Computed values

Q: What does MACE-MPA-0 (machine-learned potential) give for Fe1 O3 Rb1 [R3̄m, #166]?
A: The V/N is 17 Å3/atom.

Q: What does PET-OMat-S (machine-learned potential) give for MgZrNi2 [Fm-3m]?
A: The V/N is 15 Å3/atom.

Task: estimate the PBEsol result for Ca1 Si3 Zn4 [P4/mmm, #123].
Answer: V/N 17 Å3/atom

Task: estimate the PET-MAD-S 1.6 (machine-learned potential) result for Ba6 Hf1 O8 [Fm3̄m, #225] (at 1 GPa).
Answer: V/N 20 Å3/atom